First-principles data

When substitutional Rh on the Zn site in ZnTe in F-43m (on 1 of 16 sublattice sites) is calculated with DFT-PBEsol, the ΔE_sub is 2.13 eV.